r2SCAN on r2SCAN+rVV10 geometries run on Rh(111) (clean surface), surface Rh atom (bonded to H and 9 Rh, and to Se of the adsorbate; 0.1 Å above the adsorbate-free surface's top heavy atom; one of 2 alike) beside reacted H2Se (split into Se (on Rh) and 2 × H (on Rh)), coverage 1.01 × 10¹⁴ cm⁻² (remark: other products may be lower) finished: Bader charge of Rh (ground state) = 0.02 e, Bader charge of Rh (with the core hole, counting its charge) = -0.10 e